Computed values

r2SCAN+rVV10 run on triclinic AuSbS2 (P-1) finished: hole density of states mass = 3.9 m_e, effective density of valence states at 300 K = 1.9e+20 per cm³, distance to the next valence band = 0.00 eV
r2SCAN+rVV10 run on orthorhombic AgGa4S7 (Pmn2_1) finished: mean Bader charge (Ag) = 0.44 e, mean Bader charge (Ga) = 1.31 e, mean Bader charge (S) = -0.81 e
r2SCAN+U shifted to the HSE06 gap run on orthorhombic La2CoO4 (Cmce) finished: onset of direct absorption at 1 per μm = 3.62 eV, computed onset above band gap = 0.31 eV, onset of direct absorption at 10 per μm = 4.82 eV, direct absorption at 589 nm = 0.00 per μm, efficiency of an ideal solar cell 0.5 μm thick by direct absorption = 0.7 %
HSE06 run on monoclinic Sr6ZnTc2O12 (C2/m) finished: computed band gap = 1.47 eV
r2SCAN run on monoclinic Y6As2PSe3 (C2/m) finished: mean Bader basin volume (Y) = 15.8 Å³, mean Bader basin volume (As) = 32.8 Å³, mean Bader basin volume (P) = 31.1 Å³, mean Bader basin volume (Se) = 32.6 Å³
r2SCAN+rVV10 shifted to the HSE06 gap run on Sr2TeCl2 (P-3m1) finished: onset of direct absorption at 1 per μm = 4.35 eV, computed onset above band gap = 0.48 eV, onset of direct absorption at 10 per μm = 4.47 eV, direct absorption at 589 nm = 0.00 per μm, efficiency of an ideal solar cell 0.5 μm thick by direct absorption = 0.0 %
r2SCAN run on monoclinic Co2Ni6Ir (C2/m) finished: states at Fermi level with spin-orbit coupling = 0.89 per eV per atom, cohesive energy with spin-orbit coupling = 4.78 eV/atom
r2SCAN run on rhombohedral Ba7Ge(BO3)6 (R-3) finished: bulk over shear modulus = 2.42, longitudinal sound speed = 4.79 km/s, transverse sound speed = 2.47 km/s, mean sound speed = 2.77 km/s, Debye temperature = 338 K, minimum lattice thermal conductivity = 0.91 W/(m K)